Computed values

| Formula | Space group | Case | Method | Remark | Electron effective mass m* [m_e] |
|---|---|---|---|---|---|
| GaAlN2 | Pmn2_1, orthorhombic | under biaxial strain of +3% in the (100) plane | DFT (PBEsol) | - | 0.23 |
| Li7SbO6 | R3, rhombohedral | - | RPBE | - | 0.67 |
| In4P2AsSb | P-4m2, tetragonal | at p = 8 GPa | DFT (PBEsol) | doubtful: the gap is so narrow that the bands may be inverted | 0.03 |
| Mg4HfSnSi2N8 | P1 | - | DFT (PBE) | - | 0.34 |